With r²SCAN, we obtain for Sn3GaBa3 [C2/m] an electrons per atom (filled shells, Ba 5p) of 6.0, a band centre from the Fermi level (filled shells, Ba 5p) of -14.17 eV, an electrons per atom (filled shells, Ga 4s) of 1.3, a band centre from the Fermi level (filled shells, Ga 4s) of -6.35 eV, an electrons per atom (filled shells, Ga 4p) of 2.4 and a band centre from the Fermi level (filled shells, Ga 4p) of -2.97 eV.
With r²SCAN, we obtain for Zn5Ag2Ir [I4/mmm] an elastic constant (C11) of 181 GPa, an elastic constant (C12) of 92.8 GPa, an elastic constant (C13) of 117 GPa, an elastic constant (C33) of 156 GPa, an elastic constant (C44) of 77.3 GPa and an elastic constant (C66) of 49.3 GPa.
With r2SCAN+rVV10 shifted to the HSE06 gap, we obtain for K2GeOS2 [C2/m] a refractive index at 589 nm (along b) of 1.75, a refractive index at 589 nm (at 59° from c) of 1.86 and a refractive index at 589 nm (at 19° from a) of 2.01.
Calculations on RuFeCaB2 [I-4m2] with r²SCAN yield a field gradient Vzz (Ca) of -3.80 ×10²¹ V/m², a field gradient's asymmetry (Ca) of 0.00, a quadrupole coupling size (Ca) of 3.75 MHz, a highest NQR line (Ca) of 0.803 MHz, a field gradient Vzz (Fe) of 7.94 ×10²¹ V/m² and a field gradient's asymmetry (Fe) of 0.00.
Calculations on BPS4 [P222] with r2SCAN+rVV10 yield an elastic constant (C11) of 101 GPa, an elastic constant (C12) of -1.0 GPa, an elastic constant (C13) of 10.5 GPa, an elastic constant (C22) of 101 GPa, an elastic constant (C23) of 10.4 GPa and an elastic constant (C33) of 14.6 GPa.
With r²SCAN, we obtain for Lu2FeB6 [Pbam] a colour CIELAB (L*) of 74, a colour CIELAB (a*) of 1, a colour CIELAB (b*) of 1 and a colour CIELAB (C*) of 2.
Calculations on (C2H10N2)Br2 [C2/m] with r2SCAN+rVV10 yield an energy above hull of 79 meV/atom, a cohesive energy of 3.62 eV/atom and a density of 2.20 g/cm³.
Calculations on Mn5VTi4 [P4/mmm] with r²SCAN yield an elastic constant (C11) of 196 GPa, an elastic constant (C12) of 24.6 GPa, an elastic constant (C13) of 38.9 GPa, an elastic constant (C33) of 192 GPa, an elastic constant (C44) of 40.3 GPa and an elastic constant (C66) of 51.4 GPa.
With r2SCAN+rVV10, we obtain for Tl2LaPuSe4 [P2/m] an electron density of states mass of 20 m_e, an effective density of conduction states at 300 K of 2.3e+21 per cm³, a distance to the next conduction band of its spin of 0.00 eV, a hole mass of 24 m_e, a hole density of states mass of 11 m_e and an effective density of valence states at 300 K of 9e+20 per cm³.
With r2SCAN+U, we obtain for V3O5F [P-1] a formation energy of -2.6 eV per atom.
Calculations on Y8PTe4Se3 [R-3m] with r2SCAN+rVV10 yield a band centre from the Fermi level (filled shells, Te 5p) of -4.20 eV, an electrons per atom (filled shells, Se 4p) of 4.6 and a band centre from the Fermi level (filled shells, Se 4p) of -5.30 eV.
Calculations on Al3Cu3Ni2 [P-62m] with r²SCAN yield an interband ε2 (3 eV) of 14 and an interband ε2 (5 eV) of 7.9.